First-principles data

The initial uptake of tricarbonyl(trimethylenemethane)ruthenium after the inhibitor 1,2,4-triazole (100 Pa; a full layer wherever it stays) on bare Ru(0001) versus amorphous SiO2 with 4.1 OH per nm² (precursor at 10 Pa) was studied in transition-state theory on rev-vdW-DF2//r2SCAN+rVV10 (no better than guessing on published processes) (remark: this method missed its lab check on sticking probabilities; first steps on ideal surfaces, not a film's selectivity; one patch of a glass that a learned potential made; the reference surface relaxed to a lower form; the slab has a lower form; this approach missed its lab check on selectivity; uptake on Ru(0001) may be too high), where its log10 of the uptake rate on Ru(0001) over that on SiO2 (150 °C) equals -2.1.